{"compound": "amorphous oxide with a metal composition of In:Ga:Zn = 3:1:1", "system": "Zn atom (bonded to 4 O; 2.28 Å from the defect) at interstitial H (charge -1; as a hydroxyl; nearest metals Zn at 2.3 Å, In at 2.5 Å, Zn at 2.5 Å, In at 2.7 Å and In at 3.0 Å)", "method": "HSE06 on r2SCAN geometries", "remark": "such values missed their lab check; a learned potential made the glass; metals trap two of the electrons, and in HSE06 such forms are almost never as stable as charge +1; the sign means little, as η is near 1", "C_Q (e²qQ/h) of ⁶⁷Zn [MHz]": 12.3}
{"compound": "the reaction H2O* + Cl* → HCl* + OH* on Rh(211) precovered with 5.6 Cl per nm²", "system": "1.07 nm² cell", "method": "harmonic transition-state theory on rev-vdW-DF2", "remark": "this method missed its lab check on clean surfaces' barriers", "log10 of the forward rate constant in s⁻¹ at 200 °C, per site at unit coverages": -2.3, "log10 of the forward rate constant in s⁻¹ at 300 °C, per site at unit coverages": 0.3, "log10 of the forward rate constant in s⁻¹ at 400 °C, per site at unit coverages": 2.1, "common logarithm of the rate constant of the back reaction in s⁻¹ per site, at 300 °C and unit coverages": 8.3}